Calculated properties

NiSi4Ti2Zr in Pm, #6 was studied in WC, where its theoretical band gap equals 0.0 eV.